Calculated properties

Compound	Space group	Case	Method	Remark	Result
CrHf2Si2	P4/mbm, No. 127	substitutional W on the Cr site (WCr), 1 in 6	DFT (r2SCAN)	-	average DOS within approximately ±0.4 eV of the Fermi level 0.426 states/eV per atom
Co3Y2Ge	P6_3/mmc, No. 194	-	PET-OMat-S (machine-learned potential)	-	minimum optical phonon frequency ω_min at the Γ point (imaginary modes negative) 72.87 cm⁻¹
(110) AlCuRhSc surface	F-43m, No. 216	8.7 Å film	hybrid DFT (HSE06)	-	average DOS within approximately ±0.2 eV of the Fermi level 0.446 states/eV per atom
ZnLaGe2	Cmcm, No. 63	-	WC	doubtful: it includes the strain energy of another functional's geometry	formation energy per atom -0.57 eV/atom